Simulation summary

Rb<sub>2</sub>Sr<sub>3</sub>Cl<sub>8</sub> in C2/m, #12 by r²SCAN+rVV10 => mass density 2.52 g/cc, energy above the lowest-energy combination of other phases 82 meV atom⁻¹, E<sub>coh</sub> 4.06 eV per atom